Computed values

Task: estimate the RPBE result for the Al atom adsorbed on La-terminated C15-Al2La(111) (ideal cut) (remark: not checked against measurements; another, rearranged cut of this plane is lower; this ideal face wouldn't be stable in equilibrium).
Answer: E_f^eff at 300 °C (relative to stoichiometric bulk) 0.93 eV

Task: estimate the PBEsol result for the Al vacancy on Al/Ni-terminated D513 Ni2Al3(01-11) (ideal cut, lowest-energy termination) (remark: not checked against measurements; its lowest form is Ni vacancy plus Ni on Al's site; a lower form of the defect may exist; this ideal face wouldn't be stable in equilibrium).
Answer: E_f^eff at 300 °C (relative to stoichiometric bulk) 1.42 eV

Q: What does r²SCAN give for V_Al at the Al/Cu-terminated C2/m CuAl(20-1) surface (ideal cut, cell with β = 125°) (remark: not checked against measurements; a lower form of the defect may exist; another, rearranged cut of this plane is lower; this ideal face wouldn't be stable in equilibrium)?
A: The E_f^eff at 300 °C (relative to stoichiometric bulk) is 1.01 eV.

Task: estimate the PBEsol result for interstitial Co in CoSi (space group P213) (remark: not checked against measurements).
Answer: effective formation energy at 300 °C and exact stoichiometry 4.53 eV

Q: What does RPBE give for tantalum-on-silicon-site plus silicon monovacancy pair in Si2 Ta1 (space group P6222) (remark: the same calculation in r2SCAN missed its lab check on diffusion in compounds)?
A: The effective formation energy at 300 °C and exact stoichiometry is 3.56 eV.

Q: What does r²SCAN give for the Al vacancy on Al/Nb-terminated D022 Al3Nb(112) (ideal cut) (remark: not checked against measurements; its lowest form is Nb vacancy plus Nb on Al's site; uses lower magnetic states in which it wasn't relaxed)?
A: The E_f^eff at 300 °C (relative to stoichiometric bulk) is 1.53 eV.

Task: estimate the RPBE result for a single Si vacancy at the Si-terminated Ta2Si(211) surface (CuAl2 type) (top atoms shifted to the lowest form found in the cut's own cell) (remark: not checked against measurements; this form of the face wouldn't be stable in equilibrium).
Answer: E_f^eff at 300 °C (relative to stoichiometric bulk) 0.34 eV

Task: estimate the r²SCAN result for Ti vacancy in Al2Ti (space group Cmmm) (with the a axis shorter than b) (remark: this method missed its lab check on diffusion in compounds; uses lower magnetic states in which it wasn't relaxed).
Answer: effective formation energy at 300 °C and exact stoichiometry 1.42 eV

Q: What does RPBE give for the Ti adatom on Al-terminated L10 TiAl(100) (ideal cut, lowest-energy termination) (remark: not checked against measurements; uses lower magnetic states in which it wasn't relaxed)?
A: The E_f^eff at 300 °C (relative to stoichiometric bulk) is 0.63 eV.

Task: estimate the RPBE result for the Ti adatom on Mn5Si3-structured Ti5Si3(10-11) with mixed Si–Ti termination (ideal cut, lowest-energy termination) (remark: not checked against measurements; uses lower magnetic states in which it wasn't relaxed).
Answer: E_f^eff at 300 °C (relative to stoichiometric bulk) 0.28 eV

Q: What does RPBE give for the Al vacancy on Al-terminated CsCl-type RuAl(111) (ideal cut, lowest-energy termination) (remark: not checked against measurements; this ideal face wouldn't be stable in equilibrium; uses lower magnetic states in which it wasn't relaxed)?
A: The E_f^eff at 300 °C (relative to stoichiometric bulk) is 0.31 eV.

Q: What does r²SCAN give for Rh(ads) on the MnP-type RhSi(011) surface (Si termination) (ideal cut, lowest-energy termination) (remark: not checked against measurements; may include the magnetism of the slab's underside; uses lower magnetic states in which it wasn't relaxed)?
A: The E_f^eff at 300 °C (relative to stoichiometric bulk) is 1.41 eV.